compound & symmetry & system & method & remark & result \\
\hline
RuSb & Pnma & (010) top surface, current along [100], single crystal with fully diffuse surfaces & r2SCAN + a Boltzmann size-effect model & not checked against measurements; its bulk resistivity comes from a calculation that missed its lab check & ρ(295 K) of a square wire, w = h = 5 nm 136 uOhm cm; ρ(295 K) of a square wire, w = h = 10 nm 116 uOhm cm; ρ(295 K) of a square wire, w = h = 20 nm 106 uOhm cm \\
CrB-type calcium monosilicide & - & J ⟂ [100] within the (001) surface plane, single crystal, Fuchs-Sondheimer-type diffuse surfaces with p = 0 & r2SCAN + a Boltzmann size-effect model & not checked against measurements; its bulk resistivity comes from a calculation that missed its lab check & ρ(295 K) of a square wire, w = h = 5 nm 181 uOhm cm; ρ(295 K) of a square wire, w = h = 10 nm 123 uOhm cm; ρ(295 K) of a square wire, w = h = 20 nm 93.2 uOhm cm \\
scandium copper silicide (ScCu$_2$Si$_2$) & I4/mmm, No. 139 & single-crystalline, (111) top surface, I ∥ [1$\bar{1}$0], specularity parameter p = 0 at all surfaces & r2SCAN + a Boltzmann size-effect model & not checked against measurements; its bulk resistivity comes from a calculation that missed its lab check & ρ(295 K) of a square wire, w = h = 5 nm 35.9 uOhm cm; ρ(295 K) of a square wire, w = h = 10 nm 22.7 uOhm cm; ρ(295 K) of a square wire, w = h = 20 nm 15.9 uOhm cm \\
Ni5Ga3 & Cmmm & averaged over orientations, single crystal with fully diffuse surfaces, with the a axis shorter than b & RPBE + a Boltzmann size-effect model & not checked against measurements; its bulk resistivity comes from a calculation that missed its lab check & ρ(295 K) of a square wire, w = h = 5 nm 43.9 uOhm cm; ρ(295 K) of a square wire, w = h = 10 nm 29.9 uOhm cm; ρ(295 K) of a square wire, w = h = 20 nm 22.9 uOhm cm; ρ(295 K) of a square wire, w = h = 50 nm 18.8 uOhm cm \\
palladium silver phosphide (Pd$_5$AgP) & P4/mmm, No. 123 & monocrystalline, zero surface specularity, mean over crystallographic orientations & r2SCAN + spin-orbit coupling + a Boltzmann size-effect model & not checked against measurements; its bulk resistivity comes from a calculation that missed its lab check & ρ(295 K) of a square wire, w = h = 5 nm 36.6 uOhm cm; ρ(295 K) of a square wire, w = h = 10 nm 23.2 uOhm cm; ρ(295 K) of a square wire, w = h = 20 nm 16.4 uOhm cm; ρ(295 K) of a square wire, w = h = 50 nm 12.4 uOhm cm \\
CaNiN (calcium nickel nitride) & P4$_2$/mmc, No. 131 & J ⟂ [010] within the (100) surface plane, single crystal, Fuchs-Sondheimer-type diffuse surfaces with p = 0 & r2SCAN + a Boltzmann size-effect model & not checked against measurements; its bulk resistivity comes from a calculation that missed its lab check & ρ(295 K) of a square wire, w = h = 5 nm 1340 uOhm cm; ρ(295 K) of a square wire, w = h = 10 nm 714 uOhm cm; ρ(295 K) of a square wire, w = h = 20 nm 401 uOhm cm \\
MoP (molybdenum monophosphide) & P$\bar{6}$m2, No. 187 & single-crystalline, (10$\bar{1}$0) top surface, I ∥ [0001], specularity parameter p = 0 at all surfaces & r2SCAN + a Boltzmann size-effect model & not checked against measurements; its bulk resistivity comes from a calculation that missed its lab check & ρ(295 K) of a square wire, w = h = 5 nm 21.9 uOhm cm; ρ(295 K) of a square wire, w = h = 10 nm 15.2 uOhm cm; ρ(295 K) of a square wire, w = h = 20 nm 11.9 uOhm cm \\
B2 AlPd & - & J ⟂ [10$\bar{1}$] within the (111) surface plane, single crystal, Fuchs-Sondheimer-type diffuse surfaces with p = 0 & r2SCAN + a Boltzmann size-effect model & not checked against measurements; its bulk resistivity comes from a calculation that missed its lab check & ρ(295 K) of a square wire, w = h = 5 nm 23.5 uOhm cm; ρ(295 K) of a square wire, w = h = 10 nm 15.6 uOhm cm; ρ(295 K) of a square wire, w = h = 20 nm 11.5 uOhm cm \\